Compound & Space group & Case & Functional & Remark & Result \\
\hline
CaCu7O12 & Im-3 & neutral C interstitial, 40-atom cell & PBEsol & - & DOS near E$_{F}$ (about ±0.4 eV) 0.429 states/eV per atom \\
Zr$_{2}$PtPdAl$_{2}$ & P$\bar{6}$m2 & neutral Al on the Zr site (AlZr), 36-atom cell & PBEsol & - & DOS near E$_{F}$ (about ±0.4 eV) 0.578 states/eV per atom \\
Ba5Ga2Al3Sn & P-6m2 & - & HSE12 & - & DOS near E$_{F}$ (about ±0.4 eV) 0.259 states/eV per atom; G$_{VRH}$ 25.14 GPa; E$_{Hill}$ 60.42 GPa; elastic tensor component C$_{11}$ 69.61 GPa; elastic tensor component C$_{12}$ 16.05 GPa; elastic tensor component C$_{13}$ 16.04 GPa \\
TiCu$_{2}$Al & Fm$\bar{3}$m & Mg on the Al site (MgAl), 1 in 8 & HISS & - & DOS near E$_{F}$ (about ±0.4 eV) 0.296 states/eV per atom \\
ZrCl (zirconium monochloride) & - & isolated sheet & HSE06 & - & DOS near E$_{F}$ (about ±0.4 eV) 0.391 states/eV per atom \\
Mn$_{13}$Fe$_{3}$ & Amm2 & Ni on the Fe site (NiFe) (next to 2 Fe and 10 Mn), 1 in 6 & r2SCAN & doubtful & DOS near E$_{F}$ (about ±0.4 eV) 0.738 states/eV per atom; degree of spin polarisation around E$_{F}$ -17.59 %; net spin magnetisation per cell 27.7 μ_B; maximum atom-resolved spin moment 3.928 μ_B \\
Zr4AuC2As & P-6m2 & Ta substituting for Zr (site 2 of 2), 1 in 16 & PBEsol & - & DOS near E$_{F}$ (about ±0.4 eV) 0.544 states/eV per atom \\
cubic perovskite strontium ferrate(IV) & - & neutral missing Fe atom (VFe), 35-atom cell & HSE06 & - & DOS near E$_{F}$ (about ±0.4 eV) 0.113 states/eV per atom; degree of spin polarisation around E$_{F}$ 17.40 %; net spin magnetisation per cell 20 μ_B; maximum atom-resolved spin moment 3.049 μ_B \\
PtIn5 & Fmmm & Zn substituting for In (site 2 of 3), 1 in 20 & BLYP & - & DOS near E$_{F}$ (about ±0.4 eV) 0.279 states/eV per atom \\
Hf$_{8}$C$_{4}$N & R$\bar{3}$m & - & BEEF-vdW & doubtful: the average over energy may be far from the value at the Fermi level itself, and can even change the other way & DOS near E$_{F}$ (about ±0.4 eV) 0.359 states/eV per atom \\
TiCo3 & P63/mmc & - & r2SCAN & doubtful & DOS near E$_{F}$ (about ±0.4 eV) 0.815 states/eV per atom; degree of spin polarisation around E$_{F}$ -83.01 %; maximum atom-resolved spin moment 1.357 μ_B \\
Ba2Pd4AuGe3 & P-4m2 & neutral Ge vacancy (4-fold site), 30-atom cell & LDA & - & DOS near E$_{F}$ (about ±0.4 eV) 0.485 states/eV per atom \\